{"compound": "amorphous In-Ga-Zn oxide (In:Ga:Zn = 1:3:2)", "system": "O atom (bonded to 1 In and 2 Ga; 3.40 Å from the defect) at an O vacancy (charge 0; the missing O was bonded to 1 In, 2 Ga and 1 Zn; nearest metals In at 1.6 Å, Ga at 2.0 Å, Zn at 2.1 Å, Ga at 2.2 Å and Zn at 3.6 Å)", "method": "DFT-r2SCAN", "remark": "not checked against measurements; a learned potential made the glass; with the core hole its sign may differ", "O 1s XPS binding energy shift (initial-state approximation) referenced to the mean of all O sites in the defect-free film [eV]": 0.11, "initial-state oxygen 1s core-electron binding energy minus that of the same atom without the defect [eV]": 0.13}
{"compound": "amorphous In-Ga-Zn oxide (In:Ga:Zn = 2:3:1)", "system": "O atom (bonded to 1 In and 2 Ga; 2.61 Å from the defect) at an O vacancy holding one H (charge -1; as H on metal; the missing O was bonded to 1 In, 2 Ga and 1 Zn; nearest metals Zn at 1.6 Å, Ga at 2.0 Å, Ga at 2.1 Å, In at 2.5 Å and Ga at 2.9 Å)", "method": "DFT-r2SCAN", "remark": "not checked against measurements; a learned potential made the glass; it may ionize in a larger cell; metals trap two of the electrons, and in HSE06 such forms are almost never as stable as charge +1; without the cell's charged background, about 0.2 eV higher per unit of positive charge; with the core hole its sign may differ", "O 1s XPS binding energy shift (initial-state approximation) referenced to the mean of all O sites in the defect-free film [eV]": 0.08, "initial-state oxygen 1s core-electron binding energy minus that of the same atom without the defect [eV]": -0.17}